La3POS2 (C2/m) / DFT (r2SCAN) / density: 4.591 g/cm³ / mean distance to the nearest neighbour: 2.679 Å / lattice constant a: 18.37 Å / lattice constant b: 4.145 Å / lattice constant c: 10.43 Å / β of the conventional cell: 106.0 °
Hg2SiTe4 (I-42m) / SG4 (remark: without LO-TO splitting) / highest zone-center phonon frequency: 361 cm-1
CrNiSb2 (P63/mmc), fixed NiWSb2 cell / BEEF-vdW / net magnetic moment: 0.73 μB/atom
CuAu (Pm-3m) / GW (G0W0@PBEsol) / density of states within about 0.2 eV of the Fermi level: 0.285 states/eV per atom / mean Fermi velocity: 12.76 10⁵ m/s
LiRbH2Br2Cl2 (C2), -1.2% [010] uniaxial strain / hybrid DFT (HSE06) / longest distance from Li to its first shell of neighbours: 2.526 Å
MnNi2 (P-3m1) / DFT (PBEsol) (remark: not the ground state) / formation energy: 0.08 eV/atom
Hf2Ir2Co2ZnIn (P-4m2) / TPSS / net magnetic moment: 0.14 μB/atom
TlScK2I6 (R3) / r²SCANh / calculated band gap: 3.24 eV